With ωB97M-V/SMD//B3LYP-D4, we obtain for the first transition state in the aqueous cleavage of the B-N bond of B(NH2)(OH)-NHB(NH2)2 (a cluster model of boron nitride) by HF2⁻ (3 further explicit waters, etchant at 1 mol/L, associative path; at this point: B-F forms) a Wiberg index of the scissile B–N bond to the leaving group of 1.05, a central B atomic charge (IAO) of 0.84 e, an IAO atomic charge on the departing N atom of -0.84 e and a Wiberg index of the developing B···F bond of 0.18.
Calculations on the third transition state in the aqueous cleavage of the B-N bond of B(OH)2-NHB(NH2)2 (a cluster model of boron nitride) by F⁻ (3 further explicit waters, etchant at 1 mol/L, associative path; at this point: H transfer) with ωB97M-V/SMD//B3LYP-D4 yield a Wiberg index of the scissile B–N bond to the leaving group of 0.52, a central B atomic charge (IAO) of 0.92 e and an IAO atomic charge on the departing N atom of -0.74 e.